With r²SCAN+rVV10, we obtain for orthorhombic Ba₃Au₄Bi₄ in Immm, orthorhombic an ε″ (interband, 0.5 eV) of 30, an ε″ (interband, 0.75 eV) of 22, an ε″ (interband, 1 eV) of 23, an ε″ (interband, 1.25 eV) of 21, an ε″ (interband, 1.5 eV) of 20 and an ε″ (interband, 2 eV) of 18.
With r²SCAN+rVV10, we obtain for tetragonal GdBiO₂Br₂ in P4mm, tetragonal an electron occupation of the 6p subshell per bismuth atom of 1.4, a centroid of the occupied Bi 6p PDOS (E_VBM = 0) of -3.45 eV, an electron occupation of the 2p subshell per oxygen atom of 4.9, a centroid of the occupied O 2p PDOS (E_VBM = 0) of -2.52 eV, an electron occupation of the 4p subshell per bromine atom of 5.4 and a centroid of the occupied Br 4p PDOS (E_VBM = 0) of -1.56 eV.
Calculations on CrZn6 in Fm-3m with r²SCAN yield an unscreened Drude plasma energy of 4.24 eV, a position of the lowest plasmon resonance of 12.82 eV, a plasmonic quality factor −ε1/ε2 at 633 nm of 0.11, a solar absorptivity of the opaque material of 36 %, a luminous transmittance T_lum for a 10 nm thin film of 16 % and a ⟨ε2^inter⟩ (800–2500 nm) of 38.
With r²SCAN, we obtain for hexagonal CaNi₃PdB in P6/mmm, hexagonal an unscreened Drude plasma energy of 3.60 eV, a minimum principal-axis bare plasma energy ħω_p,min of 3.41 eV, a position of the lowest plasmon resonance of 8.61 eV, a plasmonic quality factor −ε1/ε2 at 633 nm of 0.17, a solar absorptivity of the opaque material of 41 % and a luminous transmittance T_lum for a 10 nm thin film of 27 %.